Calculated properties

Crystal & Space group & System & Functional & Remark & Result & experiment \\
\hline
rhombohedral SnGeO$_3$ & R$\bar{3}$ & - & r2SCAN+rVV10 & - & lowest ω$_{opt}$(Γ) (< 0 if imaginary) 119.4 cm⁻¹ & - \\
rhombohedral NaAlHf$_2$O$_6$ & R3 & - & DFT (PBEsol) & - & ΔH$_f$ -3.10 eV per atom & - \\
orthorhombic HfWTi$_2$C$_4$ & Pmmm & - & DFT (PBEsol) & - & K$_0$ 294 GPa & - \\
rhombohedral AgCu$_5$ & R32 & cell parameters taken from RhCu$_5$ & hybrid DFT (HSE06) & - & density of states within about 0.2 eV of the Fermi energy 0.238 states/eV per atom & - \\
trigonal Ga$_3$AlPAs$_3$ & P3m1 & +1% biaxial strain parallel to (0001) & hybrid DFT (HSE06) & without LO-TO splitting & highest phonon wavenumber at q = 0 (without LO–TO splitting) 382 cm⁻¹ & - \\
cubic Ti$_3$Sn & Pm$\bar{3}$n & - & DFT (r2SCAN) & - & density of states within about 0.2 eV of the Fermi energy 1.589 states/eV per atom & - \\
rhombohedral Ta$_2$PtAg$_3$ & R$\bar{3}$m & - & r2SCAN+SOC & - & ΔH$_f$ 0.44 eV per atom & - \\
triclinic InGaAs$_2$O$_8$ & P$\bar{1}$ & - & DFT (LDA) & - & electron band mass 0.22 mₑ & - \\
tetragonal Ti$_3$Zn$_2$Ga & P4/mmm & under biaxial strain of +1.5% in the (001) plane, other dimensions fixed & hybrid DFT (HSE06) & - & lowest ω$_{opt}$(Γ) (< 0 if imaginary) 99.92 cm⁻¹ & - \\
TaSi2C3 & P3m1 & -1% uniaxial strain along [0001] & HSEsol & - & calculated energy band gap 0.00 eV & - \\
hexagonal InAlO$_2$ & P6$_3$/mmc & - & DFT (LDA) & - & volume 11.4 A^3/atom & - \\
rhombohedral Ti$_2$AlN & R$\bar{3}$m & - & BLYP & - & volume 13.8 A^3/atom & - \\
trigonal Zr$_3$NbGa$_2$C$_2$ & P3m1 & cell parameters taken from Zr$_3$NbAl$_2$C$_2$ & WC & - & density of states within about 0.2 eV of the Fermi energy 0.366 states/eV per atom & - \\
hexagonal Mo$_5$As$_2$P$_3$ & P$\bar{6}$m2 & - & DFT (PBEsol) & without LO-TO splitting & highest phonon wavenumber at q = 0 (without LO–TO splitting) 432 cm⁻¹ & - \\
orthorhombic CuPdSn$_8$ & C222 & - & DFT (PBEsol) & - & ΔH$_f$ -0.16 eV per atom & - \\
tetragonal Na$_2$LiGaI$_4$ & I4/mmm & - & PET-OMat-S (machine-learned potential) & - & K$_0$ 16 GPa & - \\
tetragonal LaLuScAg$_3$ & I4/mmm & - & DFT (r2SCAN) & - & lattice parameter a 5.005 angstrom; lattice constant c 22.02 angstrom; calculated density 8.217 g cm⁻³; ⟨d$_{NN}$⟩ 3.026 angstrom & - \\
trigonal ZrTi$_2$Se$_6$ & P$\bar{3}$m1 & uniaxial strain ∥ [1$\bar{1}$00]: -3.6%, transverse dimensions constant & r2SCAN+D3(BJ) & without LO-TO splitting & highest phonon wavenumber at q = 0 (without LO–TO splitting) 314 cm⁻¹ & - \\
cubic Hg$_3$PbS$_4$ & P$\bar{4}$3m & - & DFT (r2SCAN) & - & m$_h$* (harmonic average over directions) 1.423 mₑ; maximum phonon frequency at Γ (simulation cell) 261.7 cm⁻¹ & - \\
LiAgIn2Se3S & P1 & - & DFT (r2SCAN) & - & electron band mass 0.17 mₑ & - \\
rhombohedral ZrSe$_2$ & R3m & - & rVV10 & - & density of states within about 0.2 eV of the Fermi energy 0.601 states/eV per atom; mean carrier speed at the Fermi energy 1.421 10⁵ m/s & - \\
Mg3HfZr5 & Cm & - & PET-OMAD-S (machine-learned potential) & - & arithmetic mean of the Voigt and Reuss shear moduli 24.82 GPa; Hill Young's modulus E$_H$ 65.64 GPa; maximum phonon frequency at Γ (simulation cell) 218.4 cm⁻¹; mixing enthalpy with respect to R$\bar{3}$m MgZr$_2$ and R$\bar{3}$m MgHf$_2$ -0.155 meV/atom; Poisson's ratio (Voigt–Reuss–Hill average) 0.322; longitudinal wave velocity of the polycrystalline aggregate 4.028 km s⁻¹ & - \\
hexagonal BCl$_3$ & P6$_3$/m & external pressure of 3 GPa & HSE06+D3 & - & lattice parameter a 5.758 angstrom; lattice constant c 6.045 angstrom; calculated density 2.242 g cm⁻³; ⟨d$_{NN}$⟩ 1.725 angstrom; d$_{min}$(B–first shell) 1.725 angstrom; distance from B to its farthest first-shell neighbor 1.725 angstrom & BCl3 (BCl3 type, P63/m) at ambient pressure: a = 6.14, c = 6.603 Å (90 K); BCl3 (hexagonal, P63) at ambient pressure: density = 1.8 g/cm³ (calculated from crystal structure) \\
trigonal TaTi$_2$Si$_3$C$_6$ & P3m1 & - & DFT (PBEsol) & without LO-TO splitting & highest phonon wavenumber at q = 0 (without LO–TO splitting) 788 cm⁻¹ & - \\